First-principles data

Ni6Ga2N (Fm-3m, no. 225)
functional: GGA-PBEsol
mean density of states in a window of roughly ±0.4 eV centred on EF: 0.640 states/eV per atom